Calculated properties

r2SCAN+U predicts that IrMnNi₂O₈ [Cmmm] has an abs(C_Q) for Mn of 56.3 MHz and a highest Mn NQR frequency of 15.2 MHz. HSE06 predicts that Zn(H2PO4)2·2H2O [P21/c] has a computed bandgap of 7.0 eV. r2SCAN+rVV10 gives NH4Be2(BO3)F2 [R3] a conduction-band effective mass parallel to the ab plane of 0.63 m_e and an electron effective mass along the c axis of 0.50 m_e. r2SCAN gives Co₅V₄Sb₅ [I-4] a VB1–VB2 splitting of 0.01 eV. r2SCAN+rVV10 predicts that TbGdO₂Br₂ [P4mm] has a mean atomic volume of 20 A^3/atom. r2SCAN predicts that Ga₂PtSr₃ [Pnma] has a DOS at E_F with SOC of 0.79 per eV per atom. r2SCAN predicts that the Mössbauer signal from 119Sn nuclei in Sr₂SnO₉P₂ [C2/c] has a Sn IS vs. CaSnO₃ or SnO₂ of 0.07 mm/s, a Mössbauer quadrupole splitting of tin of 1.91 mm/s, an EFG V_zz (Sn) of -23.0 ×10²¹ V/m² and an EFG asymmetry (Sn) of 0.04. r2SCAN gives Pt₇Ni₅ [Pm] a computed band gap with SOC of 0.00 eV. r2SCAN predicts that Y5ZnIn4 [P4/mmm] has a first-neighbor distance r(Y–Zn) of 3.07 angstrom and a first-neighbor distance r(Y–In) of 3.24 angstrom. r2SCAN predicts that GaCo₅Ti₄ [P4/mmm] has an occupation n_4p per Ga atom of 2.5 and an E_F-referenced center of mass of the occupied Ga 4p partial DOS of -4.01 eV. r2SCAN with spin–orbit coupling predicts that Ba7Pd(BO3)6 [R-3] has a valence-band spin-splitting energy of 0.00 meV, a valence-band spin-splitting strength α_v of 0.00 eV Å, a magnitude of the conduction-band spin splitting of 0.00 meV and a spin-splitting strength α in the conduction band of 0.00 eV Å. r2SCAN+U+rVV10 predicts that NiHg₂Rb₃Cl₉ [P-3m1] has an avg. Bader charge (Rb) of 0.89 e, an avg. Bader charge (Hg) of 0.97 e, an avg. Bader charge (Ni) of 1.18 e and an avg. Bader charge (Cl) of -0.64 e. r2SCAN+U gives VNaCs₂F₆ [C2/m] an average QTAIM atomic volume of Cs of 32.7 Å³, an average QTAIM atomic volume of Na of 8.0 Å³, an average QTAIM atomic volume of V of 7.7 Å³ and an average QTAIM atomic volume of F of 15.2 Å³. r2SCAN+U shifted to the HSE06 gap predicts that V₃MgY₄O₁₂ [P-1] has a long-wavelength index of refraction of 2.15, an electronic contribution to the dielectric constant of 4.63, a n(589 nm) of 2.50, a static electronic birefringence of 0.129, a birefringence value (Δn) at λ = 589 nm of 0.700 and a direct-transition absorption onset at α = 1 × 10⁴ cm⁻¹ of 2.09 eV. r2SCAN predicts that AlPd₆La [P4/mmm] has a worst-axis ρ_0λ of 24.8 ×10⁻¹⁶ Ω m². r2SCAN predicts that Sc₂La₃S₇ [C2/m] has an imaginary dielectric function ε_2 (interband only) at 0.5 eV of 3.9, an imaginary dielectric function ε_2 (interband only) at 0.75 eV of 5.2, an imaginary dielectric function ε_2 (interband only) at 1 eV of 4.5, an imaginary dielectric function ε_2 (interband only) at 1.25 eV of 3.1, an imaginary dielectric function ε_2 (interband only) at 1.5 eV of 0.91 and an imaginary dielectric function ε_2 (interband only) at 2 eV of 0.35. r2SCAN+rVV10 gives C13H8Br3NO [P-1] an avg. Bader charge (C) of 0.12 e, an avg. Bader charge (H) of 0.15 e, an avg. Bader charge (O) of -1.21 e, an avg. Bader charge (N) of -1.34 e and an avg. Bader charge (Br) of -0.07 e. r2SCAN+rVV10 gives Tl3CrSn2Te6 [C2/m] a first-neighbor distance r(Cr–Te) of 2.77 angstrom, a first-neighbor distance r(Sn–Te) of 3.04 angstrom and a first-neighbor distance r(Tl–Te) of 3.31 angstrom. r2SCAN gives AlPtTcHf [F-43m] an electron density-of-states effective mass of 1.2 m_e, a conduction band effective density of states N_c at 300 K of 3.3e+19 per cm³, an energy distance from the lowest conduction band to the next of 0.00 eV, an effective mass (holes) of 0.14 m_e, a hole DOS effective mass of 0.46 m_e and an effective valence band density of states (300 K) of 7.8e+18 per cm³. r2SCAN with spin–orbit coupling gives Ti₅FeN₆ [C2/m] a magnetocrystalline anisotropy constant of 0.042 MJ/m³, an anisotropy energy E_ani of 0.030 meV per magnetic atom, a magnetocrystalline anisotropy field μ₀H_A of 0.25 T, a magnetic hardness parameter √(K/(μ₀M_s²)) of 0.54, an upper bound on (BH)_max of 36 kJ/m³ and a magnetic polarization J (spin only) of 0.43 T. r2SCAN gives RhPd2Al3 [P4/mmm] a worst-axis ρ_0λ of 13.5 ×10⁻¹⁶ Ω m². r2SCAN gives Pd5Ga3 [Cmmm] a shear modulus of 52.0 GPa, a modulus of elasticity of 141 GPa, a negative ratio of transverse to axial strain of 0.36, a density ρ of 10.6 g cm⁻³, a K of 165 GPa and a universal anisotropy index A^U of 0.37. r2SCAN predicts that AlZn₅Sr₆ [Cmmm] has an EFG V_zz (Al) of -0.26 ×10²¹ V/m², an EFG asymmetry (Al) of 0.73, an abs(C_Q) for Al of 0.911 MHz and a highest Al NQR frequency of 0.252 MHz. r2SCAN+rVV10 gives Pu₃Cs₂Br₈ [C2/m] a total magnetic moment per atom of 1.4 μB per atom. r2SCAN gives CaRh3GeSi [P-6m2] an unscreened free-carrier plasma energy ħω_p of 5.11 eV, a minimum Drude plasma frequency over polarization directions of 3.01 eV, a lowest-energy plasmon of 17.79 eV, a plasmonic quality factor −ε_1/ε_2 at 633 nm of 0.23, a solar absorptance at zero transmittance of 38 % and a visible light transmission (VLT) through a 10 nm film of 29 %. r2SCAN gives GaZnTa [Amm2] a L* value of 78, an a* of -1, a CIE 1976 b* coordinate of 3 and a CIELAB chroma of 3. r2SCAN+rVV10 predicts that arsenic monoselenide (AsSe) [Pmma] has an imaginary dielectric function ε_2 (interband only) at 3 eV of 4.5 and an imaginary dielectric function ε_2 (interband only) at 5 eV of 8.8. r2SCAN gives NdNi2Sn2 [I4/mmm] a Nd-5d N(E_F) per eV per Nd atom of 0.87, a Ni-3d N(E_F) per eV per Ni atom of 0.77, a Sn-5s N(E_F) per eV per Sn atom of 0.044 and a Sn-5p N(E_F) per eV per Sn atom of 0.34. r2SCAN+rVV10 gives PaK₇P₄ [Pmn2₁] an E_form of -0.6 eV atom⁻¹. r2SCAN+rVV10 predicts that La2Cl3 [C2/m] has a hole mass along the b-axis of 1.9 m_e, a m*_h (∥ [10−1]) of 4.9 m_e and a valence-band hole effective mass at an angle of 24° to the reciprocal axis c* of 8.6 m_e. r2SCAN predicts that SnRu₂NiSc₄ [R-3m] has a real part of the relative permittivity at 633 nm of 1.8 and an ε″(633 nm) of 11. r2SCAN gives GaPd₄La [Cmmm] a mean atomic volume of 18 A^3/atom.